First-principles data

Q: What does rev-vdW-DF2 give for Hf(HF)(NH)F₂ on Hf/N-terminated HfN(100) (remark: some starts fell apart, so it may be short-lived)?
A: The sum of net atomic Bader charges over the adsorbate is -0.86 e, the ΔWF on adsorption, 1.03 nm² per adsorbate is 0.44 eV and the highest unscaled harmonic adsorbate frequency ω_max is 3438 cm⁻¹.

Task: estimate the rev-vdW-DF2 result for NH₂ on CH₂CHCH₂-precovered Mo(321) (2.7 CH₂CHCH₂/nm²) (1.11 nm² of surface per periodic cell).
Answer: sum of net atomic Bader charges over the adsorbate -0.53 e, Δφ on adsorption -0.16 eV and highest unscaled harmonic adsorbate frequency ω_max 3412 cm⁻¹

Task: estimate the rev-vdW-DF2 result for SiHCl₃ on Ni/Si-terminated NiSi(111) with preadsorbed Cp (1.9 nm⁻²) (1.54 nm² of surface per periodic cell).
Answer: sum of net atomic Bader charges over the adsorbate -0.07 e, Δφ on adsorption 0.32 eV and highest unscaled harmonic adsorbate frequency ω_max 2142 cm⁻¹

Task: estimate the rev-vdW-DF2 result for SiF₄ adsorbate on RuSi(110) in the CsCl structure, terminated by both Ru and Si, carrying 12.3 preadsorbed F per nm² (0.97 nm² of surface per periodic cell) (remark: the surface itself rearranges; the layer rearranges into a lower form than its reference; an adsorbed state may be short-lived; the layer has a lower arrangement that the search missed; may include a further rebuilding of the surface).
Answer: sum of net atomic Bader charges over the adsorbate 0.00 e, Δφ on adsorption -0.23 eV and highest unscaled harmonic adsorbate frequency ω_max 1004 cm⁻¹

Task: estimate the r2SCAN+rVV10 result for Pt(MeCp)Me3 adsorbed on a free monolayer of WS2 (associative (non-dissociative) adsorption at 0.72 nm⁻²).
Answer: adsorbate charge state from Bader charge analysis (net charge, electron gain negative) 0.00 e and adsorption-induced change in vacuum level, ΔE_vac -0.14 eV

Q: What does rev-vdW-DF2 give for Si₂Cl₆ adsorbed on the Si-terminated CoSi₂(111) surface precovered with 16.1 Si atoms/nm² (1.12 nm² of surface per periodic cell)?
A: The sum of net atomic Bader charges over the adsorbate is -0.08 e, the Δφ on adsorption is -0.12 eV and the highest unscaled harmonic adsorbate frequency ω_max is 582 cm⁻¹.

Q: What does rev-vdW-DF2 give for Ir(CH₂CHCH₂)₃ on NH-precovered Ir(111) (5.6 NH/nm²) (1.61 nm² of surface per periodic cell) (remark: the layer has a lower arrangement that the search missed; the search may have missed a lower arrangement of the layer)?
A: The sum of net atomic Bader charges over the adsorbate is 0.03 e, the Δφ on adsorption is -0.01 eV and the highest unscaled harmonic adsorbate frequency ω_max is 3108 cm⁻¹.

Task: estimate the r2SCAN+rVV10 result for ClF₃ adsorbed on hydroxylated bixbyite Y₂O₃(111) with 3.1 × 10¹⁴ bridging OH per cm² (associative (non-dissociative) adsorption at 0.52 nm⁻²) (remark: at best metastable, as a reacted form is lower in r2SCAN+rVV10).
Answer: adsorbate charge state from Bader charge analysis (net charge, electron gain negative) -0.61 e and adsorption-induced change in vacuum level, ΔE_vac 0.86 eV

Task: estimate the rev-vdW-DF2 result for SiH₃N(CH₃)₂* on Si-terminated Mo₃Si(110) precovered by N(CH₃)₂* at 3.7 nm⁻² (1.35 nm² of surface per periodic cell) (remark: the layer rearranges into a higher form than its reference, and a lower one may exist; the search may have missed a lower arrangement of the layer).
Answer: sum of net atomic Bader charges over the adsorbate -0.40 e, Δφ on adsorption 0.26 eV and highest unscaled harmonic adsorbate frequency ω_max 3010 cm⁻¹

Q: What does rev-vdW-DF2 give for Al(CH₃)₂Cl adsorbed on an aluminum-terminated Al₃Ti(110) slab precovered with 6.4 iodine atoms per nm² (1.4 nm² of surface per periodic cell) (remark: the surface itself rearranges; the layer rearranges into a lower form than its reference; an adsorbed state may be short-lived)?
A: The sum of net atomic Bader charges over the adsorbate is -0.08 e, the Δφ on adsorption is -0.17 eV and the highest unscaled harmonic adsorbate frequency ω_max is 3022 cm⁻¹.

Task: estimate the r2SCAN+rVV10 result for SiH(NMe2)3 adsorbed on Ge(100)-(2×1), with one OH and one H on each dimer, and every OH on the same side of the row (associative (non-dissociative) adsorption at 0.78 nm⁻²) (remark: at best metastable, as a reacted form is lower in r2SCAN+rVV10).
Answer: adsorbate charge state from Bader charge analysis (net charge, electron gain negative) 0.06 e and adsorption-induced change in vacuum level, ΔE_vac -0.49 eV

Task: estimate the r2SCAN+rVV10 result for RuO₄/wz-ZnO(101̄0) (clean) (associative (non-dissociative) adsorption at 0.75 nm⁻²) (remark: the gap nearly closes, so it's sensitive to the cell and method).
Answer: adsorbate charge state from Bader charge analysis (net charge, electron gain negative) -0.37 e and adsorption-induced change in vacuum level, ΔE_vac 0.00 eV